At the r2SCAN level, an O atom (bonded to 2 In and 1 Ga; 3.30 Å from the defect) (the higher in coupling of 2 such) at an O vacancy (charge 0; the missing O was bonded to 2 In and 1 Ga; nearest metals In at 1.5 Å, Ga at 1.7 Å, Zn at 2.5 Å, In at 2.7 Å and Ga at 3.0 Å) in amorphous InGaZnO4 of low density (4.75 g/cm³) (remark: such values missed their lab check; a learned potential made the glass; includes a lasting rearrangement of the glass) shows a ¹⁷O quadrupolar coupling constant C_Q of 4.94 MHz and an asymmetry parameter η of the electric field gradient tensor of 0.46.

According to PBE0-D3(BJ)//ωB97X-D3(BJ), the Al(CH$_{3}$)(NH$_{2}$)$_{2}$···NH$_{3}$ precursor complex on the gas-phase protolysis pathway to Al(NH$_{2}$)$_{3}$ + CH$_{4}$ (singlet state) (remark: not checked against measurements) has an enthalpy relative to the separated reactants at 298 K of -79.2 kJ mol⁻¹.

According to r2SCAN, an In atom (bonded to 5 O; 2.58 Å from the defect) at an O vacancy (charge +2; the missing O was bonded to 2 In and 2 Zn; nearest metals Zn at 2.3 Å, Zn at 2.4 Å, In at 2.5 Å, In at 2.6 Å and Zn at 2.9 Å) in amorphous In-Zn oxide (In:Zn = 1:3) (remark: not checked against measurements; a learned potential made the glass; without the cell's charged background, about 0.2 eV higher per unit of positive charge; with the core hole its sign may differ) has an initial-state indium 1s core-electron binding energy minus its mean value in the film without defects of 0.17 eV and an In 1s binding energy shift without final-state effects, relative to the same atom in the absence of the defect of 0.27 eV.

At the transition-state theory on HSE06-D3(BJ)//r2SCAN+rVV10 level, the reaction P(SiH3)3(g) → P(SiH3)2* + SiH3* (dissociative adsorption; P(SiH3)2 goes to the Si adatom and SiH3 to the Si rest atom) at an adatom and the nearest rest atom (bare Si and bare Si) on clean silicon (111) surface with a 2×2 array of adatoms (periodic surface cell, 1.54 nm²) (remark: r2SCAN+rVV10 missed its lab check on barriers; a spin crossing wasn't calculated; its electronic state is in doubt; the surface has already gained unpaired spins) shows a log10 of the surface reaction rate constant in s⁻¹, starting from the adsorbed state, at 400 °C of 10.6, a log10 of the surface reaction rate constant in s⁻¹, starting from the adsorbed state, at 600 °C of 10.9, a log10 of the surface reaction rate constant in s⁻¹, starting from the adsorbed state, at 800 °C of 11.1 and a log10 of the surface reaction rate constant in s⁻¹, starting from the adsorbed state, at 1000 °C of 11.2.